Calculations on α-Nb2C(0 1 0) surface in Pnma (thickness t = 6.1 Å) with r2SCAN+SOC (remark: doubtful: it includes the strain energy of another functional's geometry) yield a γ_surf of 3.2 J/m^2.

With WC, we obtain for CaLaPdAu(1 1 0) surface in F-43m (thickness t = 12.7 Å) (remark: doubtful: it includes the strain energy of another functional's geometry) a γ_surf of 0.8 J/m^2.

Calculations on the (010) surface of Rh2Si in Pnma (7.8 Å film) with SCAN+rVV10 (remark: doubtful: it includes the strain energy of another functional's geometry) yield a γ_surf of 2.6 J/m^2.

With PBEsol, we obtain for the (110) surface of NbIrCuAl in F-43m (6.5 Å film) a γ_surf of 2.1 J/m^2.

Calculations on the (11-20) surface of AlBNP in P3m1 (9.5 Å film) with HSE06 yield a γ_surf of 1.4 J/m^2.

With HSEsol, we obtain for Y3ScAg2(1 1 0) surface in P4/mmm (thickness t = 10.1 Å) (remark: doubtful: it includes the strain energy of another functional's geometry) a γ_surf of 1.1 J/m^2.

Calculations on Rb4NiO4(0 1 0) surface in C2/m (thickness t = 12.7 Å) with r2SCAN+rVV10 (remark: doubtful: it includes the strain energy of another functional's geometry) yield a γ_surf of 0.7 J/m^2.

Calculations on VHf3NbC5(0 1 0) surface in Imm2 (thickness t = 9.0 Å) with HSE06 (remark: doubtful: it includes the strain energy of another functional's geometry) yield a γ_surf of 1.5 J/m^2.

Calculations on Mg2HgS3(0 1 0) surface in Fdd2 (thickness t = 18.2 Å) with PBEsol+D3 (remark: doubtful: it includes the strain energy of another functional's geometry) yield a γ_surf of 0.6 J/m^2.

Calculations on Ba2Zn2O2SeTe(11-20) surface in P3m1 (thickness t = 8.4 Å) with SevenNet-l3i5 (machine-learned potential) yield a γ_surf of 0.4 J/m^2.

With LDA, we obtain for MnPd4(0 0 1) surface in I4/m (thickness t = 7.8 Å) (remark: not the ground state; doubtful: it includes the strain energy of another functional's geometry) a γ_surf of 2.1 J/m^2.

With PET-MAD-S 1.6 (machine-learned potential), we obtain for Mg2Ir2Al(0 1 0) surface in Immm (thickness t = 5.6 Å) a γ_surf of 2.2 J/m^2.